β-Si3N4(0001) with 6.0 NH2 and 6.0 NH per nm², C atom (in a molecule with no bond to the surface; bonded to 2 O and C) of intact adsorbed acetic acid, coverage 0.67 per nm² / r2SCAN on r2SCAN+rVV10 geometries / net Bader charge of the carbon atom in the ground state: 1.65 e
clean (0001) surface of ruthenium, C atom (in C2H6Al; bonded to 3 H and Al) of the adsorbed product of the step AlMe3 → AlMe2* + Me*, 0.99 nm⁻² coverage / r2SCAN on r2SCAN+rVV10 geometries (remark: the product may have lower forms) / net Bader charge of the carbon atom in the ground state: -0.65 e / Bader atomic charge q(C) in the core-hole final state, hole charge counted: -1.34 e / adsorbate Bader electron gain in the core-hole state (overstates charge transfer): 0.64
OH-terminated α-cristobalite SiO<sub>2</sub>(101) bearing 4.9 single Si–OH groups per square nanometer, C atom (in C10H25HfN2O; bonded to O and 3 C) of the adsorbed product of the step O-Hf(NEtMe)3* + tBuOH → O-Hf(NEtMe)2(OtBu)* + HNEtMe (earlier: Hf(NEtMe)4 binds at O-H and loses NEtMe as HNEtMe), 0.61 nm⁻² coverage / r2SCAN on r2SCAN+rVV10 geometries (remark: the product may have lower forms) / net Bader charge of the carbon atom in the ground state: 0.56 e / Bader atomic charge q(C) in the core-hole final state, hole charge counted: -0.54 e / adsorbate Bader electron gain in the core-hole state (overstates charge transfer): 0.09
bare W(110), C atom (bonded to 3 H and C; one of 2 alike) of intact adsorbed 3-hexyne, coverage 0.88 per nm² / r2SCAN on r2SCAN+rVV10 geometries / net Bader charge of the carbon atom in the ground state: 0.00 e / Bader atomic charge q(C) in the core-hole final state, hole charge counted: -1.10 e / adsorbate Bader electron gain in the core-hole state (overstates charge transfer): 0.50